Calculated properties

Compound, Space group, Theory, Remark, ω_max(Γ) [cm^-1]
SnNiRhHf, #216, PBEsol, without LO-TO splitting, 172
Cu2Pd3W, #123, PBEsol, without LO-TO splitting, 239